Within r²SCAN shifted to the HSE06 gap, Pb3Cd3(BO3)4 (P63/m) is found to have a refractive index perpendicular to the c axis at 589 nm of 1.99 and an index of refraction along c at a wavelength of 589 nm of 1.98.

Within r²SCAN shifted to the HSE06 gap, TlSmMo$_2$O$_8$ (thallium samarium molybdenum oxide) (Pbcn, orthorhombic) is found to have a refractive index at 589 nm for light polarized along a of 2.11, a n (E ∥ b, λ = 589 nm) of 2.15 and an index of refraction along c at a wavelength of 589 nm of 2.10.

Within r²SCAN shifted to the HSE06 gap, Th$_3$P$_2$N$_2$ (R$\bar{3}$m, rhombohedral) is found to have a refractive index perpendicular to the c axis at 589 nm of 3.81 and an index of refraction along c at a wavelength of 589 nm of 3.88.

Within r²SCAN+rVV10 shifted to the HSE06 gap, Rb3K2NpS6 (C2/m) is found to have a n (E ∥ b, λ = 589 nm) of 2.59, a refractive index at 589 nm in a direction 17° from the a axis of 2.59 and a principal index of refraction at λ = 589 nm with vibration direction 36° from c of 2.64.

Within r²SCAN+rVV10 shifted to the HSE06 gap, C$_{23}$H$_{16}$S (P$\bar{1}$, triclinic) is found to have a refractive index at 589 nm in a direction 27° from the b axis of 1.66, a refractive index (589 nm, nearly ⊥ ab plane) of 2.17 and a refractive index at 589 nm in a direction 30° from the a axis of 2.36.

CsSmMo$_2$O$_8$ (cesium samarium molybdenum oxide) (P$\bar{3}$m1, trigonal) was studied in r²SCAN shifted to the HSE06 gap, where its refractive index perpendicular to the c axis at 589 nm equals 1.78 and its index of refraction along c at a wavelength of 589 nm equals 1.82.

Within r²SCAN+rVV10 shifted to the HSE06 gap, CsLiCdBr$_4$ (cesium lithium cadmium bromide) (P2$_1$/m, monoclinic) is found to have a principal index of refraction at λ = 589 nm with vibration direction 21° from c of 1.80, a n (E ∥ b, λ = 589 nm) of 1.81 and a refractive index at 589 nm in a direction 35° from the a axis of 1.87.

AgAuBr$_2$ (silver gold bromide) (C2/m, monoclinic) was studied in r²SCAN+rVV10 shifted to the HSE06 gap, where its principal index of refraction at λ = 589 nm with vibration direction 45° from c equals 2.27, its n (E ∥ b, λ = 589 nm) equals 2.42 and its refractive index at 589 nm in a direction 41° from the a axis equals 2.52.